Formula; System; Theory; Remark; Result
amorphous In-Ga-Zn-O (In:Ga:Zn = 4:1:1); O atom (neighbours Ga at 1.88 Å (which has 5 O), Ga at 1.94 Å (5 O), Zn at 2.13 Å (6 O), In at 2.49 Å (6 O)), pristine, quenched model 2, 1 eV broadening, energies calibrated against the measured ZnO peak; r2SCAN with a full core hole; "not checked against measurements; a learned potential made the glass"; "X-ray absorption cross-section σ at O K-edge peak 1 of 3 1.46 Mb; absolute height of the 2nd of 3 peaks in the oxygen K-edge absorption spectrum 0.62 Mb; O K-edge XANES intensity at the top of peak 3 of 3 (as a cross section) 0.41 Mb"
adsorbate-free Ge-terminated Si(001) surface with 2×1 periodicity; reaction GeH4(g) → GeH3* + H* (dissociative adsorption) at the two atoms of one dimer (bare Ge and bare Ge), slab model with a 2.36 nm² lateral cell; transition-state theory on RPBE//r2SCAN+rVV10; r2SCAN+rVV10 missed its lab check on barriers; "log10 of the reaction rate per free site in s⁻¹ from the gas at 1 Torr and 400 °C -2.9; log10 of the reaction rate per free site in s⁻¹ from the gas at 1 Torr and 600 °C -1.4; log10 of the reaction rate per free site in s⁻¹ from the gas at 1 Torr and 800 °C -0.5; log10 of the reaction rate per free site in s⁻¹ from the gas at 1 Torr and 1000 °C 0.2"
aqueous oxidation of the Si-Si bond of Si(SiH3)(CH3)(OH)-SiH3 (a cluster model of silicon with carbon) by HO2⁻; microsolvated by 3 additional H2O, c(etchant) = 1 mol/L, oxidation in multiple steps; PBE0-D3(BJ)/SMD//B3LYP-D4; this method missed its lab check; "Gibbs energy change ΔG for forming the prereaction complex from the separated reactants at 25 °C -12.8 kJ/mol; first transition-state free energy referenced to the reactants at infinite separation (silicon–oxygen bond formation, 25 °C) 35.4 kJ/mol; ΔG(INT) vs. separated reactants (adduct, 25 °C) 23.2 kJ/mol; second transition-state free energy at 25 °C for silicon–oxygen bond formation with hydrogen transfer and cleavage of the Si–Si and O–O bonds, referenced to infinitely separated reactants 22.7 kJ/mol; relative Gibbs energy of the post-reaction complex (25 °C, separated reactants as zero) -517.9 kJ/mol"
bare Si(100), with buckled dimers (p(2×2)); "surface Si atom (bonded to 3 Si, and to O of the adsorbate; 0.4 Å below the adsorbate-free surface's top heavy atom) beside reacted W(CO)6 (split into C5O5W (on Si) and CO (on Si)), coverage 0.85 per nm²"; r2SCAN+rVV10; other products may be lower; "smallest bond length d(Si–Si) 2.36 Å; Si-Si bond length (max) 2.42 Å; bond length between surface Si and adsorbate O 1.90 Å"
amorphous Ga-Zn oxide (Ga:Zn = 2:1); Ga atom (bonded to 4 O at 1.83 to 1.90 Å) (the highest in coupling of 3 such), defect-free, quenched sample 1; HSE06 on r2SCAN geometries; "such values missed their lab check; a learned potential made the glass"; ⁷¹Ga C_Q 10.1 MHz
surface decomposition of AlH2Cl* to AlHCl* + H* on the Al termination of Al3Ti(110); -; harmonic transition-state theory on rev-vdW-DF2; this method missed its lab check on barriers; "200 °C forward rate constant, log10(k/s⁻¹) 9.7; 300 °C forward rate constant, log10(k/s⁻¹) 10.4; 400 °C forward rate constant, log10(k/s⁻¹) 10.8; log10 of the reverse rate constant in s⁻¹ at 300 °C, per site at unit coverages 10.4; log10 γ at 300 °C, γ = reaction probability per gas-surface collision 0.0"
substrate-free HfO2 film with a thickness of 6 cation layers, cut parallel to the (100) plane of the polar Pca21 crystal; clean slab at +3% equibiaxial strain, polar axis along [001]; r2SCAN+rVV10; "not checked against measurements; it may have no barrier to the lower form; only metastable"; "E_surf (mean of both faces, relative to the equally strained crystal) 1.9 J m⁻²; energy with respect to strain-free monoclinic bulk (P21/c) 651.1 meV per cation; excess energy over the most stable geometry identified for the same slab 69 meV per cation; magnitude of the vacuum-level offset between the two faces 0.00 eV"
gaseous RhCl4; name: rhodium tetrachloride; binary-encounter-Bethe (BEB) theory on Hartree-Fock orbitals with an ωB97M-V threshold; "not checked against measurements; its ionization threshold is unsure; Hartree-Fock's electronic state may differ from DFT's"; "electron collisional ionisation rate coefficient in a Maxwellian plasma with kT_e = 2 eV 1.8e-16 m³/s; electron collisional ionisation rate coefficient in a Maxwellian plasma with kT_e = 3 eV 2e-15 m³/s; electron collisional ionisation rate coefficient in a Maxwellian plasma with kT_e = 5 eV 1.6e-14 m³/s; electron collisional ionisation rate coefficient in a Maxwellian plasma with kT_e = 10 eV 9.7e-14 m³/s"